When the InGaP2 (112) [zincblende (110)]/ZnGa2O4 (110) interface is calculated with r2SCAN+rVV10 with HSE06 band edges, the valence offset (film less substrate) is 2.85 eV and the conduction offset (film less substrate) is 0.216 eV.
When BiOBr (001) deposited on BeTe (110), fit 2 is calculated with r2SCAN+rVV10, the work of separation is 0.213 J/m², the shortest distance across is 3.75 Å and the interface dipole is 0.00375 eV.
We ran r2SCAN+rVV10 with HSE06 band edges on the 2D heterostructure MoTeSe/Mo0.5W0.5Se2 and found that its electron barrier from the lower sheet into the upper is -0.480 eV.
We ran r2SCAN with hybrid band edges on a-ScO1.29N0.14 on a 4H-SiC substrate (remark: a learned potential made the glass; this method failed a lab check: barrier for electrons) and found that its electron barrier is 0.422 eV.